Simulation summary

Q: What does PBEsol ΔSCF on r2SCAN+rVV10 geometries give for an F atom (bonded to C; one of 2 alike) of intact adsorbed CHF3 on bare monoclinic HfO2(-111) (coverage 0.76 per nm²) (remark: not checked against measurements)?
A: The F 1s core-electron binding energy shift (ΔCEBE) relative to F bound to C in an isolated CHF3 molecule is -0.44 eV.